Compound, Space group, Case, Theory, Remark, Result
La3Al4Si6, P-3m1, "neutral La vacancy (12-fold site), 52-atom cell", HSE06, -, density of states within about 0.4 eV of the Fermi level 0.255 states/eV per atom
Al6 Ni1 Ru3, Amm2, -, r2SCAN+SOC, -, density of states within about 0.4 eV of the Fermi level 0.315 states/eV per atom
ordered Hf₀.₂₅Zr₀.₇₅As₀.₁₂₅P₀.₈₇₅, Fmm2, close dopant pair, r2SCAN+rVV10, -, density of states within about 0.4 eV of the Fermi level 0.427 states/eV per atom
Cr1 Fe4 Rh1, F-43m, "Au_{Rh} defect, substituted fraction x = 1/4", GGA-PBEsol, doubtful, density of states within about 0.4 eV of the Fermi level 0.910 states/eV per atom; spin polarisation near the Fermi level -1.70 %; net spin moment of the cell 22.28 μB; largest spin moment on one atom 2.242 μB
Mg3 Ni4 P4, C2/m, "Cu_{Ni} defect, substituted fraction x = 1/12", GGA-PBEsol, -, density of states within about 0.4 eV of the Fermi level 0.405 states/eV per atom
Ru7CuAl6, P4/mmm, -, BEEF-vdW, -, density of states within about 0.4 eV of the Fermi level 0.903 states/eV per atom
AlB2-type TiB₂, -, "O_{B} defect, substituted fraction x = 1/16", r²SCAN, -, density of states within about 0.4 eV of the Fermi level 0.246 states/eV per atom
P2 W1, C2/m, -, GGA-PBEsol, "doubtful: the average over energy may be far from the value at the Fermi level itself, and can even change the other way", density of states within about 0.4 eV of the Fermi level 0.305 states/eV per atom
Cd2 Hf2 Pt3, Cm, -, HSE06, -, density of states within about 0.4 eV of the Fermi level 0.333 states/eV per atom
B1 Mg1 Rh3, Pm-3m, -, HSE06, -, density of states within about 0.4 eV of the Fermi level 0.500 states/eV per atom; shear modulus (Hill average) 114.7 GPa; Young's modulus (Hill average) 288.8 GPa; elastic constant C11 432.5 GPa; elastic constant C12 83.93 GPa; elastic constant C44 86.07 GPa
Al4 Ta2 Zr1, I4/mmm, "neutral Vac_{Ta} defect, 28-atom supercell", OFR2, -, density of states within about 0.4 eV of the Fermi level 0.507 states/eV per atom
Ca6NbO8, Fm-3m, "neutral O interstitial, 30-atom cell", TM, -, density of states within about 0.4 eV of the Fermi level 0.002 states/eV per atom
Mg13Ag2, P-1, "Cd substituting for Ag, 1 in 6", OFR2, -, density of states within about 0.4 eV of the Fermi level 0.360 states/eV per atom
GdCd2, P6/mmm, "Lu substituting for Gd, 8.33% Lu", r²SCAN, -, density of states within about 0.4 eV of the Fermi level 0.602 states/eV per atom; spin polarisation near the Fermi level 17.51 %; net spin moment of the cell 85.25 μB; largest spin moment on one atom 7.484 μB
C4 Ta1 Ti3, Cmmm, -, r²SCAN, -, density of states within about 0.4 eV of the Fermi level 0.220 states/eV per atom
WMo2Al, Fm-3m, "neutral Mo-on-Al antisite, 32-atom cell", GGA-PBEsol, -, density of states within about 0.4 eV of the Fermi level 0.849 states/eV per atom